Cr<sub>2</sub>ScGe<sub>2</sub> (space group I4/mmm, no. 139) (under biaxial strain of -1.5% in the (001) plane) was studied in optB88-vdW, where its net magnetic moment μ equals 0.00 μB per atom.
Within sX-LDA, Sc<sub>2</sub>LiNaS<sub>4</sub> (space group P3m1, no. 156) (under 16 GPa pressure) is found to have a calculated E<sub>g</sub>^dir of 2.914 eV.
Within DFT-r2SCAN, SnSb<sub>3</sub> (space group Pmm2, no. 25) (remark: doubtful) is found to have an average Fermi velocity of 6.881 10⁵ m/s.
Al<sub>3</sub>YO<sub>6</sub> (space group R-3, no. 148) was studied in DFT-PBEsol, where its E<sub>f</sub> equals -3.11 eV per atom.
Within DFT-r2SCAN, Bi<sub>3</sub>PbO<sub>7</sub> (space group C222<sub>1</sub>, no. 20) is found to have an E<sub>f</sub> of -1.14 eV per atom.
Within HISS, ZnPt<sub>4</sub>Co (space group P4/mmm, no. 123) is found to have a calculated band gap of 0.00 eV.
Within HSE06+D3(BJ), CH<sub>3</sub>Cl<sub>3</sub>Sn (space group Pnma, no. 62) (shear strain of +1.2% between the [001] and [010] directions) is found to have a calculated band gap of 5.11 eV.
Sc5InN6 (space group P4/mmm) was studied in PET-MAD-S 1.6 (machine-learned potential), where its min. optical phonon freq. at Γ (imag. as negative) equals 108.6 cm⁻¹.
W<sub>4</sub>Nb<sub>2</sub>TaNi (space group C2/m, no. 12) (under biaxial strain of -1% in the (001) plane) was studied in DFT-r2SCAN, where its lattice parameter a equals 5.457 Å, its b-axis lattice constant equals 8.932 Å, its lattice parameter c equals 5.538 Å, its D<sub>calc</sub> equals 15.15 g/cc, its mean distance to the closest neighbouring atom equals 2.729 Å and its shortest Ta–neighbor distance in the first coordination shell equals 2.729 Å.
LuVN2 (space group P63/mmc) (on the lattice of LuNbN2) was studied in DFT-r2SCAN, where its B<sub>0</sub> equals 158 GPa.
In<sub>4</sub>GaP<sub>2</sub>As<sub>3</sub> (space group R3m, no. 160) was studied in DFT-r2SCAN, where its hole conductivity effective mass (directional harmonic mean) equals 0.089 m0.
ZnPt<sub>2</sub>Sc (space group P4/mmm, no. 123) was studied in DFT-HSE06, where its electronic DOS in a window of about ±0.2 eV centered on the Fermi energy equals 0.194 states/eV per atom.
Within DFT-HSE06, In3AlN2P2 (space group Cm) (remark: doubtful: it includes the strain energy of another functional's geometry) is found to have an E<sub>f</sub> of -0.15 eV per atom.
Within r2SCAN-L, Sn<sub>2</sub>Cu<sub>2</sub>Ca (space group I4/mmm, no. 139) is found to have a cell volume per atom of 21.7 Å³ per atom.
Within SevenNet-0 (machine-learned potential), wurtzite MnTe (space group P6<sub>3</sub>mc, no. 186) (under biaxial strain of -2% in the (10-10) plane) (remark: not the ground state) is found to have a strain energy per atom of 2.987 meV per atom and an average in-plane stress (tensile positive) of -0.762 GPa.
chalcopyrite GaAgTe<sub>2</sub> was studied in MS-PBEl, where its electron effective mass m* equals 0.05 m0.